Crystal, Symmetry, Case, Method, Remark, Result
cubic BaZrO3, Pm-3m, "+2% uniaxial strain along [001], other dimensions held", PET-MAD-S 1.6+D3(BJ) (machine-learned potential), -, strain energy 5.495 meV atom⁻¹; axial stress under uniaxial loading (tensile positive) 5.744 GPa
TaWGeSi3, P4mm, -, PBEsol, -, density of states within about 0.2 eV of the Fermi energy 0.230 states/eV per atom; VRH shear modulus G 167.3 GPa; aggregate Young's modulus Y (VRH) 393.3 GPa; C11 340.1 GPa; C12 142.1 GPa; C13 100.3 GPa
niobium vanadium sulfide (NbVS5), "P21/m, No. 11", -, optB88-vdW, doubtful: it includes the strain energy of another functional's geometry, mixing enthalpy with respect to P21/m V2S5 and P21/m Nb2S5 15.83 meV atom⁻¹
zirconium nitride (Zr4N), "Pm-3m, No. 221", -, r²SCAN, -, a-axis length 4.563 Å; density 6.621 g/cc; mean nearest-neighbor separation 2.471 Å
Ta8SiC3, "P-3m1, No. 164", -, r2SCAN+SOC, -, density of states within about 0.4 eV of the Fermi energy 0.297 states/eV per atom; mixing enthalpy with respect to P-3m1 Ta2C and P-3m1 Ta2Si 153.7 meV atom⁻¹
Sc-Hf-Au compound Sc2HfAu, "P4/mmm, No. 123", -, WC, -, density of states within about 0.2 eV of the Fermi energy 1.109 states/eV per atom; mean carrier speed at the Fermi energy 2.818 10⁵ m/s
Pt2Cd, P-3m1, -, PBEsol, -, ρλ figure of merit for basal-plane transport 6.805 10⁻¹⁶ Ω m²; ρ × λ parallel to the c axis 20.68 10⁻¹⁶ Ω m²
V3Mo2, Fmmm, -, r²SCAN, -, volume per atom 14 Å3/atom